We ran HISS on YZr3Al8 (R3m) and found that its average DOS within approximately ±0.4 eV of the Fermi level is 0.285 states/eV per atom. We ran r2SCAN on Y₂NO (R-3m, #166) and found that its average DOS within approximately ±0.4 eV of the Fermi level is 0.243 states/eV per atom. We ran BEEF-vdW on a neutral Mg vacancy defect in CaMg₂Zn₉ (C2/m, #12) (36 atoms/cell) and found that its average DOS within approximately ±0.4 eV of the Fermi level is 0.289 states/eV per atom. When Y₂Pt₉Ag (P4/mmm, #123) is calculated with PBEsol, the average DOS within approximately ±0.4 eV of the Fermi level is 0.788 states/eV per atom. When Zr₂TiCN₂ (P3m1, #156) is calculated with HSE06, the average DOS within approximately ±0.4 eV of the Fermi level is 0.259 states/eV per atom. When Au7ZnIn2Sb2 (Fmmm) is calculated with r2SCAN, the average DOS within approximately ±0.4 eV of the Fermi level is 0.345 states/eV per atom. When Cl incorporated on the S sublattice (6-fold site) in Ta₃S₄ (P6₃/m, #176) (on 1 of 16 sublattice sites) is calculated with GAM, the average DOS within approximately ±0.4 eV of the Fermi level is 0.339 states/eV per atom. When Cr incorporated on the Mn sublattice in Mn₂Al₅ (R-3m, #166) (on 1 of 8 sublattice sites) is calculated with BLYP, the average DOS within approximately ±0.4 eV of the Fermi level is 0.508 states/eV per atom. When Bi incorporated on the Ge sublattice in LaRh₆Ge₃As (P-6m2, #187) (on 1 of 9 sublattice sites) is calculated with r2SCAN, the average DOS within approximately ±0.4 eV of the Fermi level is 0.399 states/eV per atom. We ran LDA on Y₈SiBi₃Te₄ (R-3m, #166) and found that its average DOS within approximately ±0.4 eV of the Fermi level is 0.368 states/eV per atom. When As incorporated on the Ge sublattice in CaAl₃Ge (P1, #1) (20% As doping) is calculated with r2SCAN (remark: doubtful), the average DOS within approximately ±0.4 eV of the Fermi level is 0.386 states/eV per atom. We ran rSCAN on V₆CoPd (Pm-3, #200) and found that its average DOS within approximately ±0.4 eV of the Fermi level is 1.211 states/eV per atom. We ran r2SCAN on Al incorporated on the Pt sublattice in Fe₆PtNi₂ (C2/m, #12) (on 1 of 4 sublattice sites) (remark: doubtful: the cells may differ in a second way, such as a distortion that only some of them made, so their differences needn't come from the stated change) and found that its average DOS within approximately ±0.4 eV of the Fermi level is 0.687 states/eV per atom, its spin polarisation in the vicinity of the Fermi level is -58.47 %, its total magnetization of the cell is 73.9 μ_B and its largest on-site spin moment is 2.980 μ_B. We ran PBEsol on Mn incorporated on the Fe sublattice in Sr₃HfFe₂O₉ (P-3m1, #164) (on 1 of 6 sublattice sites) and found that its average DOS within approximately ±0.4 eV of the Fermi level is 0.271 states/eV per atom, its spin polarisation in the vicinity of the Fermi level is -34.87 % and its total magnetization of the cell is 16.97 μ_B. When WGa₂SbO₈ (Cmmm, #65) is calculated with N12 (remark: doubtful: a missing or small moment may come from starting with too little spin, or none), the average DOS within approximately ±0.4 eV of the Fermi level is 0.135 states/eV per atom. When P incorporated on the C sublattice in La₅Pb₃C (P6₃/mcm, #193) (on 1 of 4 sublattice sites) is calculated with r2SCAN, the average DOS within approximately ±0.4 eV of the Fermi level is 0.698 states/eV per atom. We ran r2SCAN on Pd₇SeTe₈ (C2/m, #12) (pair in the middle configuration) and found that its average DOS within approximately ±0.4 eV of the Fermi level is 0.520 states/eV per atom. We ran r²SCAN+SOC on a neutral Pt-on-Ag antisite (next to 3 Ag and 9 Pt) in Pt2Ag (P3) (36-atom cell) and found that its average DOS within approximately ±0.4 eV of the Fermi level is 0.821 states/eV per atom. When Au₃Ga₂Al (Pmmn, #59) is calculated with r²SCAN+SOC, the average DOS within approximately ±0.4 eV of the Fermi level is 0.270 states/eV per atom. When NbW₃Se₇Te (P3m1, #156) is calculated with LDA, the average DOS within approximately ±0.4 eV of the Fermi level is 0.267 states/eV per atom. When a neutral Cu antisite on the Ca site (next to 6 Au and 2 Cu) in Ca₆Au₅Cu (C2/m, #12) (36 atoms/cell) is calculated with optB88-vdW, the average DOS within approximately ±0.4 eV of the Fermi level is 0.596 states/eV per atom. When GdNiO3 (R-3c) is calculated with PBEsol, the average DOS within approximately ±0.4 eV of the Fermi level is 0.325 states/eV per atom, the spin polarisation in the vicinity of the Fermi level is -10.71 %, the G_VRH is 70.41 GPa, the modulus of elasticity (Hill average) is 189.2 GPa, the elastic stiffness coefficient c11 is 305.6 GPa and the elastic stiffness coefficient c12 is 181.9 GPa. When CaYIr4 (F-43m) is calculated with LDA, the average DOS within approximately ±0.4 eV of the Fermi level is 0.772 states/eV per atom. When a neutral Se antisite on the Ga site in ZrGaSe (P4/nmm, #129) (24 atoms/cell) is calculated with HSE06, the average DOS within approximately ±0.4 eV of the Fermi level is 0.204 states/eV per atom.